* K2Ni3S4 in Fmmm: r2SCAN meta-GGA crystal density 3.38 g/cm^3, energy relative to the most stable decomposition products -61 meV atom⁻¹, cohesive energy 3.92 eV/atom
* τ-Hf₂Co₂₁B₆: r2SCAN meta-GGA crystal density 9.45 g/cm^3, energy relative to the most stable decomposition products 44 meV atom⁻¹, cohesive energy 5.36 eV/atom, DOS at the Fermi level 0.95 per eV per atom
* Fe₅Co₂Ga in P4/mmm: r2SCAN meta-GGA crystal density 8.23 g/cm^3, energy relative to the most stable decomposition products 70 meV atom⁻¹, cohesive energy 4.56 eV/atom, DOS at the Fermi level 0.59 per eV per atom
* CsCdScSe₃ in Cmcm: r2SCAN meta-GGA crystal density 4.86 g/cm^3, energy relative to the most stable decomposition products 39 meV atom⁻¹, cohesive energy 3.70 eV/atom
* ε-Bi₂O₃: r2SCAN meta-GGA crystal density 8.50 g/cm^3, energy relative to the most stable decomposition products -40 meV atom⁻¹, cohesive energy 3.90 eV/atom [expt.: Bi2O3 (P21/c): cohesive energy 3.61 eV per atom (heats of formation); Bi2O3 (α, P21/c): density 9.4 g/cm³ (X-ray density)]
* Sr₂Sc₂O₅ in R3̄m: r2SCAN+rVV10 crystal density 4.75 g/cm^3, cohesive energy 6.30 eV/atom
* NaHf₂Ta₄Bi₂ in I4/mmm: r2SCAN meta-GGA crystal density 12.72 g/cm^3, energy relative to the most stable decomposition products 70 meV atom⁻¹, cohesive energy 5.69 eV/atom, DOS at the Fermi level 0.92 per eV per atom
* FeAl in Imma: r2SCAN meta-GGA crystal density 5.40 g/cm^3, cohesive energy 4.37 eV/atom, DOS at the Fermi level 0.409 per eV per atom [expt.: FeAl (Pm-3m): density 5.6 g/cm³]
* Mn₃Ga₄ in C2/m: r2SCAN meta-GGA crystal density 6.78 g/cm^3, energy relative to the most stable decomposition products 65 meV atom⁻¹, cohesive energy 3.15 eV/atom, DOS at the Fermi level 0.41 per eV per atom
* Ti4NbC4N in I4/m: r2SCAN meta-GGA crystal density 5.62 g/cm^3, energy relative to the most stable decomposition products 27 meV atom⁻¹, cohesive energy 7.16 eV/atom, DOS at the Fermi level 0.30 per eV per atom
* NdPt₃Be₂ in Pnma: r2SCAN meta-GGA crystal density 12.49 g/cm^3, energy relative to the most stable decomposition products 204 meV atom⁻¹, DOS at the Fermi level 0.33 per eV per atom
* In₂O₃ in Pbca: r2SCAN+rVV10 crystal density 7.42 g/cm^3, energy relative to the most stable decomposition products 24 meV atom⁻¹, cohesive energy 4.65 eV/atom [expt.: In2O3 (Ia-3): cohesive energy 4.49 eV per atom; In2O3 (phase not stated): density 7.179 g/cm³ (cubic)]